Computed values

Q: What does r²SCAN give for cleavage along the (10-11) plane of rhombohedral LiNbO₃ (R3c, No. 161) (LiNbO₃-type structure, corrugated cut with sides interlocking by 0.60 Å, O outermost on both sides)?
A: The longitudinal stiffness coefficient C_nnnn along the plane normal n is 219 GPa.